Computed values

With HSE06 hybrid DFT, we obtain for rhombohedral IrCs<sub>4</sub>O<sub>6</sub> (No. 167) a calculated E<sub>gap</sub> of 1.13 eV.
Calculations on monoclinic AlAuCa (No. 11) with r2SCAN meta-GGA yield a calculated E<sub>gap</sub> of 0.00 eV.
With HSE06 hybrid DFT, we obtain for trigonal TcCuTlBr<sub>6</sub> (No. 149) a calculated E<sub>gap</sub> of 1.17 eV.
With HSE06 hybrid DFT, we obtain for monoclinic TiMnLa<sub>2</sub>S<sub>6</sub> (No. 14) a calculated E<sub>gap</sub> of 1.72 eV.
Calculations on monoclinic ZrPdTe<sub>3</sub> (No. 11) with r2SCAN+rVV10 yield a calculated E<sub>gap</sub> of 0.00 eV.
Calculations on rhombohedral GdNaTe<sub>2</sub> (No. 166) with HSE06 hybrid DFT yield a calculated E<sub>gap</sub> of 1.81 eV.
Calculations on monoclinic MnKCsBr<sub>4</sub> (No. 11) with HSE06 hybrid DFT yield a calculated E<sub>gap</sub> of 4.73 eV.
Calculations on tetragonal BiPd<sub>9</sub>Nb<sub>2</sub> (No. 123) with r2SCAN meta-GGA yield a calculated E<sub>gap</sub> of 0.00 eV.
With HSE06 hybrid DFT, we obtain for trigonal NpLiKCl<sub>6</sub> (No. 163) a calculated E<sub>gap</sub> of 3.69 eV.
Calculations on orthorhombic HgNa<sub>2</sub>OBr<sub>2</sub> (No. 63) with HSE06 hybrid DFT yield a calculated E<sub>gap</sub> of 4.01 eV.
Calculations on tetragonal Ir<sub>2</sub>AgF<sub>11</sub> (No. 140) with HSE06 hybrid DFT yield a calculated E<sub>gap</sub> of 1.75 eV.
Calculations on orthorhombic ZrAg<sub>2</sub>Cs<sub>2</sub>Se<sub>4</sub> (No. 21) with r2SCAN+rVV10 yield a calculated E<sub>gap</sub> of 2.22 eV.
With HSE06 hybrid DFT, we obtain for monoclinic RbCsSiOSeS (No. 12) a calculated E<sub>gap</sub> of 4.11 eV.
With r2SCAN meta-GGA, we obtain for orthorhombic Ga<sub>3</sub>Ca<sub>2</sub>Si (No. 25) a calculated E<sub>gap</sub> of 0.00 eV.
With HSE06 hybrid DFT, we obtain for orthorhombic Ag<sub>5</sub>YSe<sub>4</sub> (No. 71) a calculated E<sub>gap</sub> of 0.55 eV.
With HSE06 hybrid DFT, we obtain for orthorhombic WCs<sub>2</sub>O<sub>4</sub> (No. 62) a calculated E<sub>gap</sub> of 6.40 eV.